{"compound": "p(2×2)-O/Ir(111) (0.25 ML, fcc hollow)", "system": "surface Ir atom (bonded to 9 Ir, and to Si of the adsorbate; 1.2 Å below the adsorbate-free surface's top heavy atom) beside reacted SiH3(NEt2) (split into C4H11NSi (on Ir and O), OH (with O from the slab, with no bond to the surface) and H (on Ir)), surface coverage 0.98 nm⁻²", "method": "r2SCAN on r2SCAN+rVV10 geometries", "remark": "other products may be lower", "Bader effective charge of iridium in the ground state [e]": -0.61, "final-state partial charge on Ir from Bader analysis, including the charge of the core hole [e]": -0.72}